First-principles data

crystal  symmetry  system  theory  result
orthorhombic Nb$_3$CuAu$_2$Zn$_6$  Cmmm  -1.2% uniaxial strain along [010]  vdW-DF2  mean atomic volume 17.2 A^3/atom
monoclinic Pb$_4$SSe$_2$Te  P2/m  +1.6% biaxial strain in the (001) plane, other dimensions held  r²SCAN  energy relative to the unstrained structure 5.144 meV per atom; mean in-plane stress σ$_∥$ (positive = tensile) 1.657 GPa
tetragonal Tl$_3$Cd$_2$Cl$_7$  I4/mmm  -  PBEsol  electron effective mass m* 0.46 m₀
orthorhombic EuPd$_2$Pt$_2$Ag  Imm2  -  PBEsol  average DOS within approximately ±0.2 eV of the Fermi level 2.165 states/eV per atom; degree of spin polarisation around E$_F$ 66.26 %; polycrystalline shear modulus in the Voigt-Reuss-Hill approximation 63.62 GPa; E$_{VRH}$ 167.7 GPa; maximum spin magnetic moment on a single atom 6.574 μ_B; Poisson's ratio (Voigt–Reuss–Hill average) 0.318
orthorhombic Ge$_2$Sn$_5$Si  Cmm2  +1.5% biaxial strain in the (001) plane  SevenNet-0 (machine-learned potential)  lowest zone-centre optic mode frequency (negative when imaginary) 33.12 cm⁻¹
rhombohedral Ca$_2$Ir$_3$Si  R$\bar{3}$m  -  MS2  average DOS within approximately ±0.2 eV of the Fermi level 0.656 states/eV per atom
wurtzite-derived Mg$_2$PN$_3$  -  -  r2SCAN+D3(BJ)  low-frequency dielectric constant 9.1
rhombohedral Sc$_2$BiSe  R$\bar{3}$m  -  r²SCAN  average DOS within approximately ±0.2 eV of the Fermi level 0.516 states/eV per atom; mean magnitude of the group velocity on the Fermi surface 4.381 10⁵ m/s